Computed values

bare Si0.5Ge0.5(100), with buckled dimers (p(2×2)), surface Si atom (bonded to 3 Ge, and to Cl of the adsorbate; 0.6 Å below the adsorbate-free surface's top heavy atom) beside intact adsorbed TaCl5, coverage 0.82 per nm² by r2SCAN ΔSCF on r2SCAN+rVV10 geometries (remark: its lab check passed, but had no case like this; one random arrangement of the alloy; partly dissociated, with a bond stretched by over 18%) → Si 2p3/2 BE (vs. E<sub>vac</sub> of the adsorbate-free surface, one-point calibration to experiment) 104.93 eV, ΔE<sub>B</sub>(Si 2p3/2) relative to the substrate line 0.72 eV, initial-state contribution to the substrate-referenced silicon 2p3/2 binding-energy shift 0.64 eV, final-state contribution to the Si 2p3/2 core-level shift relative to the substrate peak 0.08 eV